Simulation summary

* Gd-Au-Ga-Bi compound Gd2Au2GaBi (space group P-6m2): PBEsol+U DOS(EF) 0.561 states/eV per atom, spin polarisation in the vicinity of the Fermi level 5.53 %, largest local spin magnetic moment μ_spin 7.006 μ_B
* Ti3Co3SiGe2 (space group P-62m): DFT (PBEsol) DOS(EF) 1.014 states/eV per atom, largest local spin magnetic moment μ_spin 0.000 μ_B
* ReSSe (space group R3m): DFT (PBE) DOS(EF) 0.699 states/eV per atom, average vF 3.738 10⁵ m/s
* tungsten titanium oxide WTiO4 (space group Cmmm), +2% isotropic strain within the (010) plane: DFT (PBE) DOS(EF) 0.693 states/eV per atom, average in-plane stress (tensile positive) 10.73 GPa
* Pt-Ni-Al compound PtNi3Al4 (space group P4/mmm), +2.4% isotropic strain within the (001) plane: DFT (PBEsol) DOS(EF) 0.396 states/eV per atom
* strontium niobium lead oxide Sr2NbPbO6 (space group P4/mmm), at 12 gigapascals: revTPSS DOS(EF) 0.062 states/eV per atom
* Ru-Ni-Ga compound RuNiGa2 (space group P4/mmm): DFT (PBEsol) DOS(EF) 0.348 states/eV per atom, average vF 5.475 10⁵ m/s
* Ti (space group Fm-3m): WC DOS(EF) 1.656 states/eV per atom, average vF 3.615 10⁵ m/s, elastic tensor component C12 112.2 GPa, elastic tensor component C44 61.85 GPa
* TaNbGe2Si2 (space group Cm): DFT (PBE) DOS(EF) 0.296 states/eV per atom
* gallium aluminum carbide GaAlC (space group F-43m): optB88-vdW DOS(EF) 0.307 states/eV per atom, average vF 9.371 10⁵ m/s
* MnFePt2 (space group P4/mmm), on the lattice of MnFeNi2: DFT (PBEsol) (remark: doubtful) DOS(EF) 1.033 states/eV per atom, average vF 3.686 10⁵ m/s, spin polarisation in the vicinity of the Fermi level 35.00 %
* manganese gold gallium carbide Mn6AuGaC2 (space group P4/mmm): DFT (PBE) (remark: doubtful) DOS(EF) 0.623 states/eV per atom, spin polarisation in the vicinity of the Fermi level -55.05 %